Calculated properties

compound & space group & case & theory & remark & result & expt. \\
\hline
hexagonal NbSiC$_{2}$ & P6$_{3}$mc & - & PBEsol & - & near-Fermi-level density of states (DOS, window half-width ≈ 0.4 eV) 0.405 states/eV per atom & - \\
rhombohedral InBAs$_{2}$ & R3m & - & LDA & - & near-Fermi-level density of states (DOS, window half-width ≈ 0.2 eV) 0.093 states/eV per atom & - \\
monoclinic GeSi$_{2}$N$_{4}$ & P2$_{1}$/m & -0.5% uniaxial strain along [001] & GFN1-xTB (tight binding) & - & electron effective mass 1.08 m₀ & - \\
tetragonal PbGeSe$_{2}$ & P4/mmm & - & LDA & - & average volume per atom 24.3 Å3/atom & - \\
orthorhombic In$_{2}$PAs & Pmn2$_{1}$ & - & MACE-MPA-0+D3(BJ) (machine-learned potential) & - & average volume per atom 27.2 Å3/atom & - \\
hexagonal BaLiP & P$\bar{6}$m2 & - & MS2 & - & average volume per atom 25.2 Å3/atom & - \\
monoclinic Ga$_{3}$InO$_{6}$ & Cm & - & LDA & - & electron effective mass 0.21 m₀ & - \\
hexagonal AlW$_{3}$C$_{2}$ & P6$_{3}$/mmc & +2.25% biaxial strain in the (0001) plane & LDA & - & lattice constant a 3.087 angstrom; c lattice constant 17.96 angstrom; theoretical density 13.50 g cm⁻³; mean nearest-neighbor separation 2.221 angstrom; minimum first-shell distance around W 2.090 angstrom; largest W–ligand distance in the first coordination shell 2.181 angstrom & - \\
tetragonal NiCoFe$_{2}$ & P4/mmm & - & PET-OMat-S (machine-learned potential) & - & average volume per atom 11.4 Å3/atom & - \\
hexagonal CaLiP & P$\bar{6}$2m & +2% biaxial strain in the (0001) plane, other dimensions held & GW (G0W0@PBE) & - & calculated lowest direct band-gap energy E$_{dir}$ 2.569 eV & - \\
orthorhombic barium titanium selenide & Amm2 & - & WC & doubtful & near-Fermi-level density of states (DOS, window half-width ≈ 0.2 eV) 0.158 states/eV per atom & - \\
orthorhombic Mo$_{2}$S$_{3}$Te & Imm2 & at 2 GPa & vdW-DF-cx & - & directionally averaged hole effective mass (harmonic mean) 2.329 m₀ & - \\
cubic GaAl$_{3}$As$_{4}$ & P$\bar{4}$3m & -2.25% biaxial strain in the (111) plane & r2SCAN & - & calculated lowest direct band-gap energy E$_{dir}$ 1.496 eV & unstrained Ga0.25Al0.75As (alloy, F-43m): smallest direct gap = 2.42 eV (300 K, Schottky barrier photoresponse) \\
monoclinic Ir$_{2}$CoRuSi$_{8}$ & P2/m & +1.5% uniaxial strain along [010] & vdW-DF-cx & - & calculated band gap 0.00 eV & - \\
rhombohedral Al$_{2}$PAs & R3m & at 8 GPa & PBE & - & average volume per atom 20.3 Å3/atom & - \\
cubic OsMnVZr & F$\bar{4}$3m & - & PET-OMat-S (machine-learned potential) & - & K$_{0}$ 207 GPa & - \\